Calculations on a LiCrSe<sub>2</sub>(11-20) slab (R-3m, No. 166) (7.3 Å thin film) with r²SCAN+rVV10 yield a calculated band gap of 0.31 eV.
Calculations on Al<sub>3</sub>Ga<sub>3</sub>NP<sub>3</sub>As<sub>2</sub> (Pm, No. 6) with rSCAN yield a calculated band gap of 0.39 eV.
Calculations on a sheet of WMoSTe3 (P21/m) (2 layers) with TPSS yield a calculated band gap of 0.81 eV.
With HSEsol, we obtain for an Y<sub>5</sub>PdIn<sub>4</sub>(101) slab (P4/mmm, No. 123) (10.3 Å thin film) a calculated band gap of 0.00 eV.
Calculations on a ScPd<sub>2</sub>Ga(110) slab (Fm-3m, No. 225) (20.0 Å thin film) with DFT-HSE06 yield a calculated band gap of 0.00 eV.
As measured, bulk CuBi (NiAs type, P63/mmc) has a band gap of 0 eV (a metal, no gap). Calculations on a 2D form of CuBi (Pmma, No. 51) (1 layer thick) with HSE06+D3(BJ) yield a calculated band gap of 0.00 eV.
Calculations on a SrCa<sub>5</sub>S<sub>6</sub>(010) slab (C2/m, No. 12) (18.1 Å thin film) with rev-vdW-DF2 yield a calculated band gap of 1.84 eV.
Calculations on SrCa<sub>2</sub>MgAu<sub>4</sub> (R-3m, No. 166) with DFT-HSE06 yield a calculated band gap of 0.00 eV.
With N12-SX, we obtain for a Ge<sub>2</sub>Si<sub>3</sub>(001) slab (C2/c, No. 15) (film thickness: 9.3 Å, termination: H) a calculated band gap of 2.11 eV.
Calculations on a Ca<sub>2</sub>HfO<sub>4</sub>(100) slab (Pbam, No. 55) (5.7 Å thin film) with vdW-DF-C09 yield a calculated band gap of 2.05 eV.
With BEEF-vdW, we obtain for the (010) surface of Zn5SeTe4 (Cm) (8.5 Å film) a calculated band gap of 1.80 eV.
With DFT-PBEsol, we obtain for YScMn2CSi2 (Cm) a calculated band gap of 0.00 eV.
With DFT-HSE06, we obtain for Mo7WCr (Fmm2) a calculated band gap of 0.00 eV.
Experiment gives LaRhSi2 (oC16 (CeNiSi2 type), Cmcm) a band gap of 0 eV (a metal, no gap). Calculations on LaRhSi<sub>2</sub> (P2<sub>1</sub>/m, No. 11) with DFT-HSE06 yield a calculated band gap of 0.00 eV.
With HSE12s, we obtain for Bi<sub>2</sub>In<sub>2</sub>STe<sub>5</sub> (P2/m, No. 10) a calculated band gap of 0.00 eV.
Calculations on a KHfO<sub>3</sub>(001) slab (C2/c, No. 15) (8.3 Å thin film) with rMS-RPBEl yield a calculated band gap of 3.41 eV.
Calculations on AgGaSO (I2<sub>1</sub>2<sub>1</sub>2<sub>1</sub>, No. 24) with B1WC yield a calculated band gap of 1.19 eV.
With OFR2, we obtain for Ca<sub>5</sub>NbO<sub>6</sub> (C2/m, No. 12) a calculated band gap of 0.00 eV.
With DFT-r2SCAN, we obtain for an YNi<sub>4</sub>Ga<sub>2</sub>Al(11-20) slab (R-3m, No. 166) (8.0 Å thin film) a calculated band gap of 0.00 eV.
With DFT-HSE06, we obtain for Be2HgZnSe4 (Cm) a calculated band gap of 1.43 eV.
With DFT-r2SCAN, we obtain for a CsZnAs(010) slab (C2/m, No. 12) (8.3 Å thin film) a calculated band gap of 1.05 eV.
Calculations on Mg<sub>2</sub>PbSiP<sub>4</sub> (I-4, No. 82) with B3LYP yield a calculated band gap of 1.91 eV.
Calculations on a thin (110)-oriented layer of HfFeRhAl (≈9-Å-thick layer) with DFT-HSE06 yield a calculated band gap of 0.00 eV.
Calculations on the (100) surface of Mg3ZnGa4 (Immm) (4.5 Å film) with r²SCAN+SOC yield a calculated band gap of 0.00 eV.